Simulation summary

wurtzite ZnO with Na on 8.33% of the cation sites and In on 8.33% of the cation sites (stress-free, one quasi-random Zn40Na4In4O48 cell, single domain) was studied in r2SCAN+rVV10, where its frozen-ion piezoelectric constant e33 equals -0.55 C/m², its internal-strain part of the piezoelectric stress constant e33 equals 1.99 C/m² and its clamped-ion elastic stiffness C33 equals 284 GPa.
the He + I system (two neutral atoms in free space) (lowest-energy electronic solution found, vs. two non-interacting atoms) was studied in scalar-relativistic PBE0 (remark: not checked against measurements), where its interaction energy ΔE_int at 2.4 Å equals 0.223 eV, its interaction energy ΔE_int at 2.6 Å equals 0.106 eV, its interaction energy ΔE_int at 2.8 Å equals 0.047 eV and its interaction energy ΔE_int at 3 Å equals 0.018 eV.
Within ωB97M-V//ωB97X-D3(BJ), the gas-phase dissociation BCl2(OEt) → BCl2 + OEt (remark: not checked against measurements; a structure keeps a stray imaginary mode) is found to have a D_0 of 5.85 eV.
Within ωB97M-V/C-PCM//B3LYP-D4, NH3-promoted Si–N hydrolysis of the silicon nitride model cluster Si(NHSiH3)3-NH2 in water (associative attack at 1 molar etchant, with 3 more water molecules included explicitly) (remark: this method missed its lab check; in ωB97M-V/SMD it lies below a neighboring minimum, so is no barrier from that side) is found to have a G(TS3, Si-N breaking) − ΣG(isolated reactants) at 25 °C of 10.3 kJ/mol.
Within r²SCAN, the N-O interstitial pair in copper (Fm-3m, No. 225) (108-site cell, pair separation 2.67 Å, 2 common host neighbours, N with 6 and O with 6 Cu neighbours) (remark: not checked against measurements) is found to have an E_bind (> 0 attractive, < 0 repulsive) of 0.049 eV.
Within PBEsol ΔSCF on r2SCAN+rVV10 geometries, a surface O atom (bonded to H and Al, and to W of the adsorbate; donating an H bond to O; 0.5 Å above the adsorbate-free surface's top heavy atom) beside intact adsorbed WF6 on hydroxylated α-Al2O3(0001) slab carrying 15.3 bridging OH groups per square nanometer of surface (at a coverage of 0.73/nm²) (remark: its lab check passed, but had no case like this; a bond of the surface opens) is found to have a BE(O 1s) relative to E_vac of the surface prior to adsorption (single-line experimental calibration) of 536.50 eV and an O 1s relative binding energy (substrate line set to zero) of 2.16 eV.
Within r2SCAN+rVV10, Er-doped polar orthorhombic ZrO2 (Pca2₁) with Er on 6.25% of cation sites and charge-compensating vacancies on 1.56% of O sites ((001)-oriented film, ε = +2% (biaxial), one Zr30Er2O63 special quasirandom structure, monodomain, x1 along the long cell axis, x3 along P referenced to fluorite) is found to have a frozen-ion piezoelectric constant e33 of 0.56 C/m², an internal-strain part of the piezoelectric stress constant e33 of -2.63 C/m² and a clamped-ion elastic stiffness C33 of 397 GPa.
Within r²SCAN, an O atom (bonded to 2 In and 2 Zn; 3.52 Å from the defect) at an O vacancy (charge 0; the missing O was bonded to 1 In and 3 Zn; nearest metals In at 1.5 Å, Zn at 1.5 Å, Zn at 2.4 Å, Zn at 2.9 Å and In at 3.5 Å) in amorphous mixed oxide of indium, gallium and zinc in the atomic proportions 5:1:6 (remark: not checked against measurements; a learned potential made the glass; it may ionize in a larger cell; with the core hole its sign may differ) is found to have an initial-state ΔBE(O 1s) vs. the O mean in the defect-free film of -0.46 eV and an initial-state O 1s core-level binding energy shift relative to the same atom in the defect-free structure of -0.20 eV.
Within HSE06, N-decorated O vacancy near the interface of amorphous Al2O3 on amorphous InGa3Zn2O8 (4.9 Å from interface 1 on the amorphous InGa3Zn2O8 side) (remark: one site in one model; the glass itself may hold the carrier; includes a wider rearrangement of the stack; this method missed its lab check) is found to have an Et − Ev (+2/+1), a-InGa3Zn2O8 of 1.98 eV.
The reaction NH3(g) → NH2* + H* (dissociative adsorption) at the two atoms of one dimer (bare Ge and bare Ge) on otherwise hydrogen-covered germanium (001)-(2×1) surface (2.56 nm² supercell) was studied in transition-state theory on HSE06-D3(BJ)//r2SCAN+rVV10 with a ωB97M-V cluster correction (remark: r2SCAN+rVV10 missed its lab check on barriers), where its lg(r/s⁻¹) per free surface site, gas → TS, 1 Torr, 300 °C equals 0.2, its lg(r/s⁻¹) per free surface site, gas → TS, 1 Torr, 400 °C equals 0.5, its lg(r/s⁻¹) per free surface site, gas → TS, 1 Torr, 500 °C equals 0.8, its log10 k_ads→TS (k in s⁻¹) at 300 °C equals 0.8, its log10 k_ads→TS (k in s⁻¹) at 400 °C equals 2.5 and its log10 k_ads→TS (k in s⁻¹) at 500 °C equals 3.7.
An ordered monolayer of the silanetriol C8H20O3Si (O-H* + R-Si(OH)3 → O-Si(OH)2R* + H2O, R = octyl) on α-cristobalite SiO2(101) with 4.9 Q³ silanols per nm² (molecules packed at 2.45 per nm², 1 to a cell) was studied in rev-vdW-DF2 (remark: the silanes aren't cross-linked), where its tail gauche bond count equals 0 per cell, its average number of bonds formed with the substrate equals 1 per molecule and its Si_ads–O_surf bond distance equals 1.66 angstrom.
Si3Ge (P-4m2) with Bi on 4.17% of the Si sites (1.5×10²¹ cm⁻³) (ordered alloy, periodic array of neutral dopants, site beside 2 Si and 2 Ge, at the undoped r2SCAN lattice, site symmetry mm2, no spin-orbit coupling) was studied in HSE06 on r2SCAN geometries (remark: not checked against measurements; another form is close in energy, and other methods may prefer it), where its relative band velocity at EF (doped/undoped, with the dopant-array band-folding correction) equals 1, its spectral weight of the unfolded band at the Fermi surface equals 86 %, its fraction of the band's weight on bismuth at the Fermi surface equals 9.2 % and its site-projected band weight at the Fermi surface (replaced atom, before doping) equals 3.0 %.